DFT results

1. trigonal CsHgGaF6 (space group P312): HSE06+BSE E_b (lowest direct exciton) 2.066 eV, energy of the first bright exciton 3.789 eV, index of refraction at 589 nm (excitons included) 1.569
2. trigonal LaPtSbO6 (space group P-31c): HSE06+BSE (remark: doubtful) E_b (lowest direct exciton) 1.744 eV
3. rhombohedral NaLiGeTeO6 (space group R3), at the lattice parameters of NaLiTiTeO6: HSE06+BSE E_b (lowest direct exciton) 1.153 eV, energy of the first bright exciton 4.258 eV, reflectance at 589 nm 9.863 %, refractive index at a wavelength of 589 nm 1.916
4. orthorhombic Ge2H6O2S (space group Cmcm): HSE06+BSE E_b (lowest direct exciton) 1.174 eV, energy of the first bright exciton 3.171 eV, index of refraction at 589 nm (excitons included) 1.963
5. tetragonal CClN (space group I4mm), P = 1.5 GPa: HSE06+BSE E_b (lowest direct exciton) 2.947 eV, energy of the first bright exciton 4.781 eV, index of refraction at 589 nm (excitons included) 1.729
6. ZnCN2 (space group R-3m), -1% uniaxial strain along [1-100]: HSE06+BSE E_b (lowest direct exciton) 0.473 eV, index of refraction at 589 nm (excitons included) 2.224
7. monoclinic Ag2GaBiGeO6 (space group C2): HSE06+BSE E_b (lowest direct exciton) 0.442 eV, reflectance at 589 nm 16.07 %, refractive index at a wavelength of 589 nm 2.338
8. rhombohedral Mg2YSbO6 (space group R3), +3.6% shear deformation between [0001] and [1-100]: HSE06+BSE E_b (lowest direct exciton) 0.729 eV, energy of the first bright exciton 4.982 eV, index of refraction at 589 nm (excitons included) 1.962
9. monoclinic Sr2BiSbO4BrCl (space group Pm), P = 4 GPa: HSE06+BSE E_b (lowest direct exciton) 0.698 eV, energy of the first bright exciton 4.101 eV, index of refraction at 589 nm (excitons included) 2.183
10. C2H7NS (space group Cc), at 4.5 GPa: HSE06+BSE E_b (lowest direct exciton) 0.989 eV, energy of the first bright exciton 4.653 eV, index of refraction at 589 nm (excitons included) 1.956
11. orthorhombic CS2 (carbon disulfide) (space group Cmce): HSE06+BSE E_b (lowest direct exciton) 2.844 eV, energy of the first bright exciton 3.430 eV
12. rhombohedral CS14 (space group R-3m), P = 0.5 GPa: HSE06+BSE E_b (lowest direct exciton) 1.502 eV, energy of the first bright exciton 2.960 eV